First-principles data

Calculations on ordered Mg3Ga0.5Al0.5 (P4/mmm) with r2SCAN yield a bulk modulus of 49 GPa.
Calculations on In4GaBN6 (P3) with GFN1-xTB (tight binding) yield a bulk modulus of 100 GPa.
With PBEsol, we obtain for Tl2BiSbO8 (Immm) (remark: doubtful: the cell is unstable against strain in DFT) a bulk modulus of 128 GPa.
Calculations on NiAg (Pmma) with EAM (force field) yield a bulk modulus of 125 GPa.
With PBEsol, we obtain for Cu3PSSe3 (Cm) a bulk modulus of 80 GPa.
With MACE-MPA-0 (machine-learned potential), we obtain for Ag2AlGaO4 (C2/m) a bulk modulus of 148 GPa.
Calculations on CuGaCl4 (I-4) with r2SCAN yield a bulk modulus of 10 GPa.
Calculations on ordered V3Sn0.5Si0.5 (Pm-3) with PBEsol yield a bulk modulus of 190 GPa.